Q: What does r²SCAN give for Si7Ge (P-43m, #215) (+2.4% biaxial strain parallel to (001), zero out-of-plane strain)?
A: The mean NN distance is 2.400 Å, the minimum first-shell distance around Ge is 2.429 Å and the maximum first-shell Ge–neighbour separation r_max is 2.429 Å.